monoclinic Nb3V3O8 (001) surface [P2/m] by r2SCAN+U → γ_surf 1.5 J/m²
Mg2Ga2Sb2TeSe [Pm], (010) surface by r2SCAN+rVV10 → γ_surf 0.6 J/m²
tetragonal ScSi (001) surface [I41/amd] by r2SCAN → γ_surf 1.2 J/m²
rhombohedral Mg2BeN2 (10-10) surface [R-3m] by r2SCAN → γ_surf 1.3 J/m²
A15 Mo3Ge (110) surface by PBEsol → γ_surf 2.7 J/m²
hexagonal Ti3Ru3P2S (10-10) surface [P-6] by r2SCAN+rVV10 → γ_surf 2.1 J/m²
YSc2P2S [Immm], (001) surface by PBEsol → γ_surf 0.8 J/m²
TlCu3In6SiTe13 [P1], (001) surface by r2SCAN+rVV10 (remark: may be polar) → γ_surf 0.4 J/m²
Ag2HfO3 [R3c], (11-20) surface by r2SCAN → γ_surf 0.7 J/m²
orthorhombic VO (010) surface [Pmmn] by r2SCAN+U → γ_surf 1.4 J/m²
tetragonal Fe3Ni2Cu3 (104) surface [P4/mmm] by r2SCAN → γ_surf 2.0 J/m²
cubic SrHfO3 [Pm-3m], (110) surface by r2SCAN → γ_surf 1.4 J/m²
hexagonal TaW3C4 (11-20) surface [P-6m2] by r2SCAN → γ_surf 3.6 J/m²
orthorhombic CaAg2Si2 (101) surface [Pmma] by r2SCAN → γ_surf 0.9 J/m²
monoclinic Sr3Ta2O8 (11-3) surface [C2/c] by r2SCAN → γ_surf 0.7 J/m²
monoclinic Ni5CoS4 (100) surface [C2], nonmagnetic calculation by PBEsol → γ_surf 0.9 J/m²
cubic Sc2FeCu (100) surface [Fm-3m] by r2SCAN → γ_surf 1.6 J/m²
Cs2LuGaO4 [I-4], (301) surface by r2SCAN → γ_surf 0.8 J/m²
tetragonal MgBe4S5 (120) surface [I-4] by r2SCAN+rVV10 → γ_surf 0.8 J/m²
orthorhombic CdSb2 (100) surface [Pna21] by r2SCAN+rVV10 → γ_surf 0.4 J/m²
trigonal Pt5Al2O4 (0001) surface [P-3m1] by r2SCAN → γ_surf 1.3 J/m²
Gd2Ti2O7 pyrochlore (111) surface by r2SCAN → γ_surf 1.2 J/m²
tetragonal Al2WN4 (211) surface [I-42d] by r2SCAN (remark: may be polar) → γ_surf 2.4 J/m²
monoclinic Cs4Hg3ZnIn2Ga2Te12 (111) surface [C2/c] by r2SCAN → γ_surf 0.3 J/m²
monoclinic SmAcBe2O5 (11-1) surface [P21/c] by r2SCAN → γ_surf 1.1 J/m²
cubic ordered Mg0.75Zn0.25O (100) surface [Pm-3m] by r2SCAN → γ_surf 1.0 J/m²
2H-NbSe2 (0001) surface by r2SCAN → γ_surf 0.0 J/m²
tetragonal Ca4Sb2S (100) surface [I-42d], alternative slab cut by r2SCAN+rVV10 (remark: may be polar) → γ_surf 1.0 J/m²
Nb3W [P4/mmm], (111) surface by r2SCAN → γ_surf 2.6 J/m²
Ag2ZnSiS4 [Pc], (011) surface by r2SCAN → γ_surf 0.3 J/m²
CaLa3Te4 [Pm-3m], (310) surface by r2SCAN → γ_surf 0.6 J/m²
hexagonal RaPo (10-13) surface [P63/mmc] by r2SCAN → γ_surf 0.4 J/m²